Calculated properties

Ta3W5 (space group R32) by HSE06 hybrid DFT (remark: doubtful: it includes the strain energy of another functional's geometry) -> enthalpy of mixing ΔH_mix with respect to pure Pm-3n tungsten and Pm-3n tantalum -29.97 meV atom⁻¹